DFT results

## orthorhombic Cr3C2 (101) on top of tetragonal GeO2 (110)
r2SCAN+rVV10 with HSE06 band edges results
remark: this method failed a lab check: a barrier's change between two metals on one substrate
electron barrier height: 0.10 eV
hole barrier height: 3.65 eV

## TiSi2 in contact with Si (001), with O segregated at the interface
r2SCAN with HSE06 band edges results
remark: this method failed its lab check
electron barrier height: 0.43 eV
hole barrier height: 0.69 eV

## InBi in contact with 3C-SiC (001)
r2SCAN with HSE06 band edges results
remark: this method failed its lab check
electron barrier height: 0.71 eV
hole barrier height: 1.51 eV

## ScSi in contact with GaAs (110)
r2SCAN with HSE06 band edges results
remark: this method failed a lab check: a barrier's change between two contacts on one III–V crystal; this method failed a lab check: a barrier's change between two nitrides or other such compounds on Si or Ge
electron barrier height: 0.48 eV
hole barrier height: 0.74 eV

## MgGa2 in contact with GaN (0001)
r2SCAN with HSE06 band edges results
remark: this method failed its lab check
electron barrier height: 0.84 eV
hole barrier height: 2.32 eV

## Al (001)/AlF3 (01−12)
r2SCAN+rVV10 with HSE06 band edges results
electron barrier height: 2.22 eV

## InBi on Ge(110)
r2SCAN with HSE06 band edges results
remark: this method failed its lab check
electron barrier height: 0.74 eV
hole barrier height: -0.08 eV

## Ta2Co on diamond(001)
r2SCAN with HSE06 band edges results
remark: this method failed its lab check
electron barrier height: 4.19 eV
hole barrier height: 1.11 eV

## TiAl on CdS(000-1)
r2SCAN with HSE06 band edges results
remark: this method failed a lab check: a barrier's change between two contacts on one III–V crystal; this method failed a lab check: a barrier's change between two nitrides or other such compounds on Si or Ge
electron barrier height: 0.19 eV
hole barrier height: 1.98 eV

## Tl (0001)/Na2O (110)
r2SCAN+rVV10 with HSE06 band edges results
electron barrier height: 0.76 eV

## InGaAs2 covered by a-Si0.9Al0.1O1.95
r2SCAN with hybrid band edges results
remark: a learned potential made the glass; this method failed its lab check
electron tunneling barrier: 4.915 eV
hole tunneling barrier: 3.881 eV

## TiCr2 on SiGe(110)
r2SCAN with HSE06 band edges results
remark: this method failed its lab check
electron barrier height: 0.72 eV
hole barrier height: 0.31 eV

## CoSi in contact with Si (001), with Se segregated at the interface
r2SCAN with HSE06 band edges results
remark: this method failed its lab check
electron barrier height: 0.43 eV
hole barrier height: 0.69 eV

## MoNi3 in contact with AlN (000-1)
r2SCAN with HSE06 band edges results
remark: this method failed its lab check
electron barrier height: 3.29 eV
hole barrier height: 2.32 eV

## ZrIr2 in contact with AlGaN2 (0001)
r2SCAN with HSE06 band edges results
remark: this method failed its lab check
electron barrier height: 1.00 eV
hole barrier height: 3.19 eV

## tetragonal VNi3 (112) on top of cubic GeTe (111)
r2SCAN+rVV10 with HSE06 band edges results
remark: this method failed a lab check: a barrier's change between two metals on one substrate
electron barrier height: 0.05 eV
hole barrier height: 0.23 eV